DFT results

MgCdS2 [No. 115] by HSEsol → calculated E_gap 3.09 eV
BaSrZr2O6 [No. 31] by r2SCAN meta-GGA → calculated E_gap 4.09 eV
MgSn2WO6 [No. 146] by HSE06 hybrid DFT → magnetization M 0.00 μB per atom
NbGaGe [Fdd2], (110) surface by r2SCAN meta-GGA (remark: on (110), next to Ge and Nb) → r2SCAN energy of H2 fragments coadsorbed on neighboring sites -0.60 eV